First-principles data

According to HSE06, a (001)-oriented surface of intermetallic PdAu₂Al₆ [Immm, No. 71] (slab thickness = 12.6 Å) has a calculated band gap of 0.00 eV.

At the HISS+SOC level, a (010)-oriented surface of CaMg₅Se₆ (calcium magnesium selenide) [C2/m, No. 12] (slab thickness = 11.7 Å) shows a calculated band gap of 2.29 eV.